DFT results

An N atom (in C6H6N; bonded to H and C, and to 3 Mg of the surface; donating 2 H bonds to O) of the adsorbed product of the step OH* + aniline → NHPh* + H2O on hydroxyl-covered MgO(111) bearing 13.1 bridge-bonded OH per nm² (coverage 1.09 per nm²) was studied in r²SCAN ΔSCF on r²SCAN+rVV10 geometries (remark: not checked against measurements; the product may have lower forms), where its N 1s BE shift (ref. N bonded to 2 H and C in PhNH2 gas) equals -5.19 eV, its initial-state part of the N 1s shift (relative to N bonded to 2 H and C in gaseous aniline) equals -3.33 eV and its final-state (screening) part of the N 1s shift (relative to N bonded to 2 H and C in gaseous aniline) equals -1.86 eV. Within r²SCAN ΔSCF, P on Si's site next to interstitial H in beta-Si3N4 (P63/m) (charge 0, atom: N with 1 H at 1.01 Å and 2 Si at 1.69 Å, 1.0 Å from the defect) (remark: such values missed their lab check) is found to have a N 1s binding energy shift with respect to the corresponding site in the pristine bulk of -0.13 eV, a ΔEB(N 1s) relative to the perfect-crystal N site average of -0.43 eV, a N 1s BE shift due to initial-state effects, relative to the same lattice site in the pristine bulk of -0.44 eV and a final-state term of the N 1s CLS (referenced to the equivalent site in the defect-free bulk) of 0.31 eV. Within RPBE ΔSCF on r²SCAN+rVV10 geometries, an N atom (in C2H6N; bonded to 2 C, and to 2 Ru of the surface; one of 2 alike) of the adsorbed product of the step Ti(NMe2)3* → Ti(NMe2)2* + NMe2* (earlier: Ti(NMe2)4 dissociates at its bond to NMe2) on bare (0001)-oriented ruthenium surface (coverage 0.99 per nm²) (remark: not checked against measurements; the product may have lower forms) is found to have a N 1s core-electron binding energy shift (ΔCEBE) referenced to N attached to 2 C and one Ti in gaseous Ti(N(CH3)2)4 after addition of the work function of the surface without adsorbates of 0.65 eV. Within PBEsol ΔSCF on r²SCAN+rVV10 geometries, an N atom (bonded to 2 C and Ta, and to Mo of the surface; one of 3 alike) of intact adsorbed Ta(NMe2)5 on bare (110)-oriented molybdenum surface (coverage 0.89 per nm²) (remark: not checked against measurements; partly dissociated, with a bond stretched by over 18%; at best metastable, as a reacted form is lower) is found to have a core-level N 1s binding-energy shift (relative to N bonded to 2 C and Ta in gaseous Ta(NMe2)5, 1.45, 1.45 and 2.04 Å from its heavy neighbours, after adding the adsorbate-free surface's work function) of 0.45 eV. An N atom (in a molecule with no bond to the surface; bonded to 2 H and 2 C; donating 2 H bonds to O) of intact adsorbed HNMe2 on SiO2(0001) (α-quartz, 9.7 geminal silanols/nm²) (coverage 0.70 per nm²) was studied in r²SCAN ΔSCF on r²SCAN+rVV10 geometries (remark: not checked against measurements), where its core-level N 1s binding-energy shift (relative to N bonded to H and 2 C in gaseous HNMe2) equals 1.86 eV, its initial-state part of the N 1s shift (relative to N bonded to H and 2 C in gaseous HNMe2) equals 2.89 eV and its final-state (screening) part of the N 1s shift (relative to N bonded to H and 2 C in gaseous HNMe2) equals -1.03 eV. An N atom (bonded to 2 C and Si, and to Si of the surface; one of 2 alike) of intact adsorbed SiH2(NMe2)2 on p(2×2) asymmetric-dimer reconstruction of clean Si(100) (coverage 0.85 per nm²) was studied in HSE06 ΔSCF on r²SCAN+rVV10 geometries (remark: not checked against measurements; partly dissociated, with a bond stretched by over 18%), where its core-level N 1s binding-energy shift (relative to N bonded to 2 C and Si in gaseous SiH2(NMe2)2) equals 0.37 eV. The complex formed by a nitrogen-on-oxygen substitution and an oxygen vacancy in A-type lanthana (charge -1, on the O site with 6 La at 2.73 Å and the O site with 4 La at 2.37 to 2.45 Å, atom: N with 4 La at 2.33 to 2.39 Å and 3 O at 2.97 Å, part of the defect) was studied in PBEsol ΔSCF on r²SCAN geometries (remark: such values missed their lab check), where its N 1s BE shift referenced to the nitrogen-on-oxygen defect with charge -1 equals -0.04 eV. Within r²SCAN ΔSCF on r²SCAN+rVV10 geometries, an N atom (bonded to 2 C and Hf, and to In of the surface) of intact adsorbed Hf(NMe2)4 on bare amorphous InGaZnO4 (coverage 0.86 per nm²) (remark: not checked against measurements; one small patch, and a learned potential made the glass; partly dissociated, with a bond stretched by over 18%) is found to have a N 1s core-level shift with respect to N bound to 2 C and Hf in gas-phase Hf(NMe2)4 of 0.93 eV, an initial-state N 1s CLS vs N bonded to 2 C and Hf in Hf(NMe2)4(g) of 2.11 eV and a final-state contribution to the N 1s binding energy shift relative to N bonded to 2 C and Hf in gas-phase Hf(NMe2)4 of -1.18 eV. An N atom (bonded to 3 Si at 1.69 to 1.75 Å; 2.7 Å from the defect's centre; 6.5 Å into the amorphous Si3N4 from the interface) at an N vacancy (charge -2; spin moment 1 μB; 4.6 Å into the amorphous Si3N4 from the interface) in a stack of Si3N4 capped with SiO2 was studied in r²SCAN ΔSCF on HSE06 geometries (remark: atoms' shifts narrowly missed their lab check; one small model of the interface; the mean of any spin-split line; atoms move off their sites), where its N 1s core-level shift relative to the same atom in the defect-free structure equals -1.03 eV. Within PBEsol ΔSCF on r²SCAN geometries, the complex formed by an arsenic-on-nitrogen substitution and a nitrogen vacancy in wurtzite gallium nitride (charge -1, atom: N with 4 Ga at 1.89 to 2.00 Å, 3.4 Å from the defect) (remark: such values missed their lab check) is found to have a ΔEB(N 1s) relative to the perfect crystal of -0.82 eV. Within HSE06 ΔSCF on r²SCAN+rVV10 geometries, an N atom (bonded to 2 H and N) of intact adsorbed N2H4 on F/a-Al2O3 at 7.2 F atoms nm⁻² (coverage 0.90 per nm²) (remark: not checked against measurements; one small patch, and a learned potential made the glass; the surface is metastable, as it has a lower form) is found to have a BE(N 1s) − BE(N 1s, N bonded to 2 H and N in N2H4 gas) of 1.30 eV. The complex formed by a nitrogen-on-oxygen substitution and a nitrogen-on-oxygen substitution in rutile germania (charge +2, atom: N with 1 N at 1.24 Å and 1 Ge at 1.82 Å, part of the defect) was studied in r²SCAN ΔSCF (remark: such values missed their lab check; less sure, as charge may have moved towards the hole), where its N 1s BE shift referenced to the nitrogen-on-oxygen defect with charge -1 equals 4.86 eV and its final-state component of the N 1s CLS (vs. N_O with q = -1) equals -0.38 eV. An N atom (in C6H19N2Si, which has no bond to the surface; bonded to 2 C and Si) of reacted SiMe2(NMe2)2 (turned into C6H19N2Si (with H from the slab, with no bond to the surface)) on hydroxylated anatase TiO2(001) surface (4.7 terminal OH/nm²) (coverage 0.78 per nm²) was studied in PBEsol ΔSCF on r²SCAN+rVV10 geometries (remark: not checked against measurements; the real surface's full reconstruction is left out; other products may be lower), where its N 1s CLS (ref.: N bonded to 2 C and 1 Si in BDMADMS gas) equals 0.93 eV. Within PBEsol ΔSCF on r²SCAN+rVV10 geometries, an N atom (bonded to 2 C and Si, and to Si of the surface) of intact adsorbed SiMe3(NMe2) on clean (010) face of orthorhombic NiSi (Pnma, shortest axis b) (coverage 0.89 per nm²) (remark: not checked against measurements; the thin slab distorts; the surface is metastable, as it has a lower form) is found to have a N 1s binding energy plus the adsorbate-free surface's work function, minus the 1s binding energy of N bonded to 2 C and one Si in gas-phase Me3SiNMe2 of 1.22 eV. An N atom (bonded to H, and to 3 Ir of the surface) of intact adsorbed NH on bare Ir(111) (coverage 0.98 per nm²) was studied in PBEsol ΔSCF on r²SCAN+rVV10 geometries (remark: not checked against measurements), where its work-function-corrected N 1s binding energy shift vs. N with 3 bonded H neighbours in NH3 vapour (Φ of the adsorbate-free surface added) equals -1.57 eV. Antisite aluminum on the nitrogen sublattice in wurtzite aluminum nitride (P63mc, hexagonal) (charge -2, atom: N with 4 Al at 1.83 to 1.94 Å, 3.3 Å from the defect) was studied in PBEsol ΔSCF on r²SCAN geometries (remark: such values missed their lab check), where its ΔEB(N 1s) relative to the perfect crystal equals -1.26 eV. Within HSE06 ΔSCF, an N atom (bonded to 1 H at 1.02 Å and 3 Si at 1.79 to 1.88 Å; bonded to the added H; 2.0 Å into the amorphous Si3N4 from the interface) at interstitial H (charge +1; 1.5 Å into the amorphous Si3N4 from the interface) in a stack of Si3N4-on-silicon system with (001) substrate orientation (remark: atoms' shifts narrowly missed their lab check; one small model of the interface) is found to have a N 1s core-level shift relative to the same atom in the defect-free structure of 2.86 eV. Within r²SCAN ΔSCF, N on O's site in beta-Ga2O3 (C2/m) (charge +1, on the O site with 3 Ga at 1.84 to 1.94 Å, atom: N with 1 O at 1.56 Å and 3 Ga at 1.96 to 2.04 Å, part of the defect) (remark: such values missed their lab check) is found to have a N 1s BE shift referenced to the nitrogen-on-oxygen defect with charge -1 of 4.08 eV, an initial-state N 1s binding-energy shift with respect to the N_O defect with charge -1 of 3.94 eV and a final-state component of the N 1s CLS (vs. N_O with q = -1) of 0.14 eV. An N atom (bonded to N and O) of intact adsorbed N2O on bare (-111) surface of monoclinic HfO2 (coverage 0.76 per nm²) was studied in PBEsol ΔSCF on r²SCAN+rVV10 geometries (remark: not checked against measurements; less sure, as electrons probably drifted into a level that the hole pulls down), where its core-level N 1s binding-energy shift (relative to N bonded to N and O in gaseous N2O) equals -1.69 eV. Within HSE06 ΔSCF on r²SCAN geometries, the complex formed by a substitutional nitrogen atom and a substitutional nitrogen atom in cubic diamond (carbon) (charge 0, atom: N with 3 C at 1.44 to 1.45 Å, part of the defect) (remark: such values missed their lab check) is found to have a N 1s BE shift referenced to the nitrogen-on-carbon defect with charge +1 of -4.41 eV. An N atom (bonded to 2 Al at 1.89 to 1.92 Å and 2 Ga at 1.94 to 1.96 Å; 1.9 Å from the defect's centre; 1.3 Å into the Al0.25Ga0.75N from the interface at the metal face (0001) of Al0.25Ga0.75N) at an Al dangling bond (backed by three N) (charge 0; spin moment 1 μB; 0.7 Å into the Al0.25Ga0.75N from the interface at the metal face (0001) of Al0.25Ga0.75N) in a stack of Si3N4 on polar Al0.25Ga0.75N surfaces was studied in r²SCAN ΔSCF on HSE06 geometries (remark: atoms' shifts narrowly missed their lab check; one small model of the interface; the mean of any spin-split line), where its N 1s core-level shift relative to the same atom in the defect-free structure equals -0.03 eV. Within r²SCAN ΔSCF on r²SCAN+rVV10 geometries, an N atom (in C3H8N; bonded to 2 C, and to Ge of the surface) of the adsorbed product of the step Hf(NEtMe)4 → Hf(NEtMe)3* + NEtMe* on p(2×2) asymmetric-dimer reconstruction of clean Ge(100) (coverage 0.78 per nm²) (remark: not checked against measurements; the product may have lower forms) is found to have a ΔBE(N 1s) relative to N bonded to 2 C and 1 Hf in Hf(NEtMe)4(g) of -0.32 eV, a N 1s BE shift due to initial-state effects, relative to N coordinated by 2 C and Hf in gas-phase TEMAH of 1.29 eV and a N 1s core-level shift (final-state part only) vs. N bonded to 2 C and Hf in gas-phase tetrakis(ethylmethylamino)hafnium of -1.61 eV. An N atom (bonded to 4 Ga at 1.94 to 1.95 Å; 1.0 Å into the GaN from the interface at the N face (000-1) of GaN) in a stack of fully strained Al0.25Ga0.75N on (0001) GaN was studied in r²SCAN ΔSCF on HSE06 geometries (remark: atoms' shifts narrowly missed their lab check; one small model of the interface; the alloy is an ordered stand-in), where its N 1s core-level shift with respect to the mean binding energy in the GaN interior equals -0.04 eV. Within r²SCAN ΔSCF on HSE06 geometries, an N atom (bonded to 4 Ga at 1.94 to 1.96 Å; 6.1 Å into the GaN from the interface at the N face (000-1) of GaN) in a stack of pseudomorphic Al0.5Ga0.5N on GaN(0001) (remark: atoms' shifts narrowly missed their lab check; one small model of the interface; the alloy is an ordered stand-in) is found to have a N 1s core-level shift with respect to the mean binding energy in the GaN interior of 0.00 eV. An N atom (bonded to 3 C; one of 2 alike) of intact adsorbed 1,3-dimethylimidazol-2-ylidene on dimerized (100) surface of Si0.5Ge0.5 with (2×1) periodicity and one hydrogen atom adsorbed on each dimer atom (coverage 0.82 per nm²) was studied in r²SCAN ΔSCF on r²SCAN+rVV10 geometries (remark: not checked against measurements; one random arrangement of the alloy; at best metastable, as a reacted form is lower; a bond of the surface opens; less sure, as electrons probably drifted into a level that the hole pulls down), where its core-level N 1s binding-energy shift (relative to N bonded to 3 C in gaseous IMe) equals 0.72 eV and its final-state (screening) part of the N 1s shift (relative to N bonded to 3 C in gaseous IMe) equals -2.03 eV. Within HSE06 ΔSCF on r²SCAN+rVV10 geometries, an N atom (bonded to 2 C and Hf, and to Zr of the surface; one of 2 alike) of intact adsorbed HfCp(NMe2)3 on bare monoclinic ZrO2(-111) (coverage 0.75 per nm²) (remark: not checked against measurements) is found to have a N 1s core-level shift relative to N bonded to 2 C and one Hf in gas-phase CpHf(NMe2)3 of -0.07 eV. An N atom (bonded to 4 Ga at 1.93 to 1.95 Å; 6.2 Å into the GaN from the interface at the N face (000-1) of GaN) in a stack of HfO2 on GaN(0001) was studied in HSE06 ΔSCF (remark: atoms' shifts narrowly missed their lab check; one small model of the interface), where its N 1s core-level shift with respect to the mean binding energy in the GaN interior equals -0.01 eV. Within PBEsol ΔSCF on r²SCAN+rVV10 geometries, an N atom (bonded to 3 C, and to Cu of the surface) of intact adsorbed NMe3 on bare (111)-oriented copper surface (coverage 1.14 per nm²) (remark: not checked against measurements) is found to have a core-level N 1s binding-energy shift (relative to N bonded to 3 C in gaseous NMe3, after adding the adsorbate-free surface's work function) of 0.03 eV. An N atom (bonded to 1 Si at 1.71 Å and 3 Al at 1.85 to 1.98 Å; 0.6 Å into the amorphous Al2O3 from the interface) in a stack of bilayer of a-Al2O3 on top of a-Si3N4 was studied in HSE06 ΔSCF (remark: atoms' shifts narrowly missed their lab check; one small model of the interface; the band offset between the layers probably has the wrong sign), where its nitrogen 1s binding energy minus its average over the interior of the amorphous Si3N4 layer equals 0.01 eV. Within PBEsol ΔSCF on HSE06 geometries, an N atom (bonded to 4 Ga at 1.94 to 1.95 Å; 5.0 Å from the defect's centre; 4.0 Å into the GaN from the interface at the Ga face (0001) of GaN) at interstitial H (charge -1; 5.2 Å into the GaN from the interface at the Ga face (0001) of GaN) in a stack of SiO2 on polar GaN surfaces (remark: atoms' shifts narrowly missed their lab check; one small model of the interface) is found to have a ΔBE(N 1s) vs. the interior average of defect-free GaN of -0.32 eV, a nitrogen 1s chemical shift excluding final-state screening, referred to the average photoemission line inside the GaN without the defect of -0.34 eV and a total N 1s BE shift minus its initial-state part (ref. mean line inside defect-free GaN) of 0.02 eV. An N atom (bonded to 3 Si at 1.70 to 1.73 Å; 6.1 Å from the defect's centre; 1.9 Å into the amorphous Si4O5N2 from the interface) at a Si vacancy (charge -1; spin moment 1 μB; 1.8 Å into the Si from the interface) in a stack of Si4O5N2-on-silicon system with (001) substrate orientation was studied in HSE06 ΔSCF (remark: atoms' shifts narrowly missed their lab check; one small model of the interface; the mean of any spin-split line), where its N 1s chemical shift from the average binding energy in the bulk-like region of the amorphous Si4O5N2 in the absence of the defect equals -0.99 eV. An N atom (bonded to 2 N, and to Ni of the surface) of intact adsorbed benzotriazole on clean (110) surface of NiAl (coverage 1.08 per nm²) was studied in PBEsol ΔSCF on r²SCAN+rVV10 geometries (remark: not checked against measurements), where its core-level N 1s binding-energy shift (relative to N bonded to 2 N in gaseous benzotriazole, after adding the adsorbate-free surface's work function) equals -1.00 eV.